Computed values

gaseous Ga(vinyl) (name: vinylgallium) was studied in ωB97M-V//ωB97X-D3(BJ), where its spin multiplicity of the ground state equals 1.

Within ωB97M-V//ωB97X-D3(BJ), gaseous MgCp⁻ (anion of: (cyclopentadienyl)magnesium) is found to have a spin multiplicity of the ground state of 1.

gaseous Nb(NMe2)2 (name: bis(dimethylamido)niobium) was studied in ωB97M-V//ωB97X-D3(BJ), where its spin multiplicity of the ground state equals 4.

Within ωB97M-V//ωB97X-D3(BJ), gaseous FeF (name: iron monofluoride) (remark: a ground state's spin is unsure) is found to have a spin multiplicity of the ground state of 6.

gaseous Cr(CO)4⁺ (cation of: tetracarbonylchromium) was studied in ωB97M-V//ωB97X-D3(BJ) (remark: a ground state's spin is unsure), where its spin multiplicity of the ground state equals 6.

gaseous Si(SiH3) (name: (silyl)silicon) was studied in ωB97M-V//ωB97X-D3(BJ), where its spin multiplicity of the ground state equals 2.

gaseous PtMe2(tmeda) (tmeda: tetramethylethylenediamine) was studied in ωB97M-V//PBE0-D3(BJ), where its ground-state spin multiplicity equals 1.

gaseous TaFCl⁻ (anion of: chlorofluorotantalum) was studied in ωB97M-V//ωB97X-D3(BJ) (remark: a ground state's spin is unsure), where its spin multiplicity of the ground state equals 3.

gaseous MoCl3(NH2)⁻ (anion of: amidotrichloromolybdenum) was studied in ωB97M-V//ωB97X-D3(BJ), where its spin multiplicity of the ground state equals 4.

Within ωB97M-V//PBE0-D3(BJ), gaseous Ge(EtCp)2 is found to have a ground-state spin multiplicity of 1.

Within ωB97M-V//ωB97X-D3(BJ), gaseous ScI2⁻ (anion of: scandium diiodide) (remark: spin-contaminated) is found to have a spin multiplicity of the ground state of 1.

Within ωB97M-V//ωB97X-D3(BJ), gaseous Mo(NH3)⁻ (anion of: amminemolybdenum) (remark: the ion is at best metastable) is found to have a spin multiplicity of the ground state of 6.

gaseous PHCl⁺ (cation of: chlorohydridophosphorus) was studied in ωB97M-V//ωB97X-D3(BJ), where its spin multiplicity of the ground state equals 1.

Within ωB97M-V//ωB97X-D3(BJ), gaseous TiMeCl (name: chloro(methyl)titanium) is found to have a spin multiplicity of the ground state of 3.

gaseous Co(OMe) (name: methoxocobalt) was studied in ωB97M-V//ωB97X-D3(BJ) (remark: a ground state's spin is unsure; spin-contaminated), where its spin multiplicity of the ground state equals 3.

gaseous BH(NH3) (name: amminehydridoboron) was studied in ωB97M-V//ωB97X-D3(BJ) (remark: a ground state's spin is unsure), where its spin multiplicity of the ground state equals 1.